Ba₂Sr₂Ge₂AsSe₇ in P1, far pair by r2SCAN => calculated gap between filled and empty levels 0.300 eV
ordered W₀.₅Mo₀.₅S₀.₇₅Te₁.₂₅ in P3m1, S-site Sb (SbS) (site 3 of 3), 1 in 12 by HSE06 => calculated gap between filled and empty levels 0.000 eV
Zr3GeO8 in I-42m, Co substituting for Ge, 1 in 4 by AM05 => calculated gap between filled and empty levels 0.135 eV
CdSnSCl₂ in Cmcm, Cl-site O (OCl), 1 in 12 by r2SCAN0 => calculated gap between filled and empty levels 2.287 eV, net spin moment of the cell 1 μB, largest spin moment on one atom 0.334 μB
InSbTe₂ in R3m, Te-site As (AsTe) (site 1 of 2), 1 in 14 by WC => calculated gap between filled and empty levels 0.000 eV
silicon(IV) oxide (SiO₂) in P1, neutral C at an interstitial site (Cᵢ), 24-atom cell by GW (G₀W₀@r2SCAN) => calculated gap between filled and empty levels 5.669 eV
GeCu2O4 in C2/c, Cr substituting for Ge, 1 in 4 by HSE03 => calculated gap between filled and empty levels 2.381 eV, net spin moment of the cell 2 μB, largest spin moment on one atom 1.646 μB
Rb₂Ag₄S₃ in C2/m, Ag-site Pb (PbAg) (8-fold site), 12.5% Pb by PBEsol => calculated gap between filled and empty levels 0.000 eV
InGa₆P₂As₅ in Cm, neutral Ga-on-P antisite defect (GaP) (next to 2 Ga and 2 In), 28-atom cell by LDA => calculated gap between filled and empty levels 0.000 eV
MnAlGe in Pnma, neutral Al vacancy, 24-atom cell by PBEsol => calculated gap between filled and empty levels 0.000 eV
dimagnesium silicate (Mg₂SiO₄) in Cmc2₁, Mg-site Cu (CuMg) (4-fold site), 1 in 20 by PBEsol => calculated gap between filled and empty levels 0.985 eV
ZnIn2VO6 in P1 by r2SCAN+D3(BJ)-ATM => calculated gap between filled and empty levels 0.821 eV
stannite-type CZGeSe by HSEsol => calculated gap between filled and empty levels 0.750 eV
413 MAX phase Ti₄AlN₃, N-site B (BN) (site 2 of 2), 16.7% B by r2SCAN => calculated gap between filled and empty levels 0.000 eV
FeSi-type RuGe, Ge-site S (SGe), 1 in 16 by EV93 => calculated gap between filled and empty levels 0.000 eV
Mg₂Cd₄S₃Se₃ in P2/m, Se-site As (AsSe) (next to 2 Cd and 4 Mg), 1 in 6 by HSE03 => calculated gap between filled and empty levels 0.000 eV
YAuO in P4/nmm by PBEsol => calculated gap between filled and empty levels 0.000 eV
In2Ga2P3Sb in P3m1, Si substituting for P (site 1 of 3), 1 in 12 by PBEsol => calculated gap between filled and empty levels 0.000 eV
Ga₄As₃Bi in P4̄3m by rVV10 => calculated gap between filled and empty levels 0.000 eV
Ga6NP5 in P3m1, neutral Ga vacancy (site 6 of 6), 48-atom cell by LDA => calculated gap between filled and empty levels 0.000 eV
Sr₂ZnTe₂F₂ in P4̄m2, Zn-site Co (CoZn), 1 in 4 by PBEsol => calculated gap between filled and empty levels 0.090 eV
RuAl₂ in Fddd by vdW-DF3-opt2 => calculated gap between filled and empty levels 0.089 eV
ordered MoS₁.₇₅Te₀.₂₅ in P3m1, Mo-site In (InMo) (site 4 of 4), 1 in 12 by rVV10 => calculated gap between filled and empty levels 0.000 eV
MgVO₃ in Cmcm, vanadium-site Ir (Ir_{V}), 1 in 6 by PBEsol => calculated gap between filled and empty levels 0.111 eV
niobium tetratelluride (NbTe₄) in C2/c, Nb-site Lu (LuNb), 1 in 6 by vdW-DF2 => calculated gap between filled and empty levels 0.000 eV
TlFeF₆ in R3̄, neutral F interstitial (Fᵢ), 32-atom cell by HSE06 => calculated gap between filled and empty levels 1.870 eV, net spin moment of the cell 19 μB, largest spin moment on one atom 4.355 μB
Zn2MnPN4 in Fmm2, Sn substituting for P, 1 in 4 by HSE06 => calculated gap between filled and empty levels 0.390 eV, net spin moment of the cell 0.987 μB, largest spin moment on one atom 3.902 μB
Mo₄Cr₂S₄AsSe₇ in Cm, middle pair by GAM (remark: doubtful: the moment doesn't fit the electron count, so bands are partly filled on this k-mesh) => calculated gap between filled and empty levels 0.000 eV
CsRb3Cd2Sn2 in Pm, In substituting for Cd, 25% In by rMS-RPBEl => calculated gap between filled and empty levels 0.000 eV
In₅Ga₂PSb₆ in Cm, neutral Ga-on-In antisite defect (GaIn) (site 1 of 5), 42-atom cell by HSE06 => calculated gap between filled and empty levels 0.079 eV
rock-salt yttrium(III) nitride in Fm3̄m, N-site Si (SiN), 1 in 27 by HSE06 => calculated gap between filled and empty levels 0.000 eV, net spin moment of the cell 1 μB, largest spin moment on one atom 0.221 μB
aluminium orthovanadate (AlVO₄) in C2/m, vanadium-site Ge (Ge_{V}), 1 in 6 by HSE06 => calculated gap between filled and empty levels 2.364 eV, net spin moment of the cell 1 μB, largest spin moment on one atom 0.711 μB